Calculated properties

We ran DFT-r2SCAN on CuRuY in Imma, orthorhombic and found that its bulk modulus is 137 GPa.